Computed values

Q: What does r2SCAN meta-GGA give for Hf5In (P4/mmm, No. 123)?
A: The D(E) averaged from about 0.2 eV below to about 0.2 eV above EF is 1.027 states/eV per atom.

Q: What does HISS give for HfSb2 (010) (Pnnm, No. 58) (film thickness 18.7 Å)?
A: The D(E) averaged from about 0.2 eV below to about 0.2 eV above EF is 0.392 states/eV per atom.

Q: What does r2SCAN meta-GGA give for La2Al2Ge (100) (Cmcm, No. 63) (film thickness 6.1 Å) (remark: doubtful: the cells may differ in a second way, such as a distortion that only some of them made, so their differences needn't come from the stated change)?
A: The D(E) averaged from about 0.2 eV below to about 0.2 eV above EF is 0.602 states/eV per atom.

Q: What does r2SCAN meta-GGA give for Sc3Pd2In3 (10-10) (P-62m, No. 189) (film thickness 6.4 Å)?
A: The D(E) averaged from about 0.2 eV below to about 0.2 eV above EF is 0.825 states/eV per atom.